Compound  Symmetry  Case  Theory  Remark  Result
TiAlN2  I41/amd  Ru migration by the vacancy mechanism, an ordered alloy, on N's site, paired with a vacancy of N  PBEsol on r²SCAN geometries  not checked against measurements; a lower path may be missing; activation energies built on it missed their lab check  migration barrier (in all three dimensions) 3.48 eV; top of the highest hop in which the guest moves (above the lowest guest-vacancy pair) 3.48 eV
cubic nickel disilicide  Fm-3m  V_Ni-V_Si divacancy  GGA-PBEsol  the same calculation in r2SCAN missed its lab check on diffusion in compounds  migration barrier 1.45 eV; saddle-point energy relative to the unreconstructed defect 1.45 eV
diffusion of the interstitial H along the Σ5 (310)[001] symmetric tilt grain boundary in diamond-cubic Si  -  charge -1  GGA-PBEsol  not checked against measurements; no finite-size charge correction  migration barrier (along [001]) 0.41 eV; migration barrier (along [1-30]) 0.84 eV; migration barrier in the easiest direction minus the bulk's 0.06 eV
diffusion of the Ir self-interstitial in bulk CsCl-type IrAl  -  -  GGA-PBEsol  not checked against measurements  migration barrier 0.61 eV
wurtzite GaN  P63mc  Ni migration by the interstitial mechanism, path: the lowest for long-range travel within one plane, charge +2  GGA-PBEsol  not checked against measurements  migration barrier 1.14 eV
hexagonal niobium(III) nitride  P-6m2  migration of the Cu interstitial  optB86b-vdW on r²SCAN geometries  not checked against measurements  migration barrier (within the (001) plane) 3.90 eV; upper bound on the migration barrier (in all three dimensions) 4.37 eV; solution energy at the highest saddle (against bulk Cu) 10.82 eV
IrO2  P42/mnm  Ru migration by the interstitial mechanism  optB86b-vdW on r²SCAN geometries  not checked against measurements  migration barrier (along [001]) 0.06 eV; migration barrier (in all three dimensions) 1.41 eV; solution energy at the highest saddle (against bulk Ru) 4.85 eV
rock-salt magnesium monoxide  -  Vac_Mg-mediated In_Mg diffusion, path: the lowest for long-range travel, charge -1  r²SCAN  not checked against measurements  migration barrier 2.33 eV
C  Fd-3m  Br migration by the interstitial mechanism, path: the lowest for long-range travel, charge +1  HSE  -  migration barrier 5.57 eV
HfO2  Pca21  Ti migration by the vacancy mechanism, path: the lowest for long-range travel along one line, on Hf's site, paired with a vacancy of Hf, charge -4  GGA-PBEsol  not checked against measurements  migration barrier 2.26 eV
monoclinic Mo3Al8  C2/m  molybdenum-on-aluminum-site plus aluminum monovacancy pair, cell with β = 101°  r²SCAN  this method missed its lab check on diffusion in compounds; a lower path may exist; uses lower magnetic states in which it wasn't relaxed  migration barrier (along a) 2.60 eV; activation energy of diffusion, formation plus migration (along a, stoichiometric crystal at 300 °C) 5.28 eV; migration barrier counted from the lowest metastable state on its path (along a) 2.09 eV; migration barrier (along b) 1.86 eV; activation energy of diffusion, formation plus migration (along b, stoichiometric crystal at 300 °C) 4.54 eV; migration barrier counted from the lowest metastable state on its path (along b) 1.46 eV
single nickel atom adsorbed on the aluminum-terminated (111) face of NiAl in the CsCl structure  -  ideal cut, lowest-energy termination  GGA-PBEsol  the same calculation in r2SCAN missed its lab check on pure metals' adatoms; this ideal face wouldn't be stable in equilibrium  migration barrier 1.50 eV
tetragonal pentatungsten trisilicide  I4/mcm  Vac_W center  GGA-PBEsol  the same calculation in r2SCAN missed its lab check on diffusion in compounds  migration barrier (in the basal plane) 4.53 eV; activation energy of diffusion, formation plus migration (in the basal plane, stoichiometric crystal at 300 °C) 5.11 eV; migration barrier (along c) 2.80 eV; activation energy of diffusion, formation plus migration (along c, stoichiometric crystal at 300 °C) 3.38 eV
Cu2Al3  P-3m1  Cu on Al's site paired with one Al vacancy  r²SCAN  this method missed its lab check on diffusion in compounds; its lowest form is Cu vacancy plus 2 × Cu on Al's site; a lower path may exist  migration barrier (in the basal plane) 1.13 eV; activation energy of diffusion, formation plus migration (in the basal plane, stoichiometric crystal at 300 °C) 1.63 eV; migration barrier counted from the lowest metastable state on its path (in the basal plane) 0.76 eV; saddle-point energy relative to the unreconstructed defect (in the basal plane) 0.89 eV; migration barrier (along c) 1.13 eV; activation energy of diffusion, formation plus migration (along c, stoichiometric crystal at 300 °C) 1.63 eV
diffusion of the interstitial Al in bulk rock-salt TiN  -  -  r²SCAN  not checked against measurements  migration barrier 1.90 eV
zinc-blende gallium monoarsenide  F-43m  migration of the Al interstitial, path: the lowest for long-range travel, charge +3  HSE  -  migration barrier 0.96 eV
4H-carborundum  -  Vac_Si-mediated Sn_Si diffusion, path: the lowest for long-range travel within one plane, charge 0  r²SCAN  not checked against measurements  migration barrier 5.69 eV
diffusion of the Al self-interstitial along the Σ9 (221)[1-10] symmetric tilt grain boundary in CsCl-type RuAl  -  -  r²SCAN  not checked against measurements  migration barrier (along [11-4]) 3.66 eV
Y_ad on Y-terminated YSi(010) (CrB type)  -  ideal cut, lowest-energy termination  r²SCAN  this method missed its lab check on pure metals' adatoms; uses lower magnetic states in which it wasn't relaxed; this ideal face wouldn't be stable in equilibrium  migration barrier (along [001]) 0.57 eV; activation energy of diffusion, formation plus migration (along [001], stoichiometric crystal at 300 °C) 3.00 eV; migration barrier (across [001]) 1.29 eV; activation energy of diffusion, formation plus migration (across [001], stoichiometric crystal at 300 °C) 3.73 eV
diffusion of the Cu self-interstitial along the coincidence interface of Al-terminated θ-CuAl2(001) with O-terminated α-quartz SiO2(0001)  -  matched at 3:5 surface cells, rotated by 15°, SiO2 strained by 3.5% and -0.4%  RPBE  the same calculation in r2SCAN missed its lab check; an idealized interface  migration barrier (along [010]) 1.01 eV; migration barrier (along [-100]) 1.01 eV; migration barrier in the easiest direction minus the bulk's 0.41 eV; migration barrier in the easiest direction minus the bulk's, plus the segregation energy -0.62 eV
AuAl2  Fm-3m  interstitial Au  RPBE  the same calculation in r2SCAN missed its lab check on diffusion in compounds  migration barrier 1.13 eV; activation energy of diffusion, formation plus migration (stoichiometric crystal at 300 °C) 2.43 eV
Rh adatom on Rh-terminated Pnma Rh2Si(100)  -  ideal cut, lowest-energy termination  GGA-PBEsol  the same calculation in r2SCAN missed its lab check on pure metals' adatoms  migration barrier (along [010]) 1.19 eV; activation energy of diffusion, formation plus migration (along [010], stoichiometric crystal at 300 °C) 1.75 eV
cubic calcium difluoride  -  Vac_F-mediated O_F diffusion, path: the lowest for long-range travel, charge 0  r²SCAN  not checked against measurements  migration barrier 1.01 eV; migration volume (positive if pressure raises the barrier) 0.6 Å³; slope of the migration barrier with tensile biaxial strain in the (001) plane (minimum over orientations) -81 meV/%; slope of the migration barrier with tensile biaxial strain in the (001) plane (maximum over orientations) 34 meV/%; slope of the migration barrier with tensile strain under uniaxial stress along [110] (minimum over orientations) -50 meV/%; slope of the migration barrier with tensile strain under uniaxial stress along [110] (maximum over orientations) 9 meV/%
RhSi  P213  interstitial Rh  GGA-PBEsol  the same calculation in r2SCAN missed its lab check on diffusion in compounds  migration barrier 1.12 eV; activation energy of diffusion, formation plus migration (stoichiometric crystal at 300 °C) 5.38 eV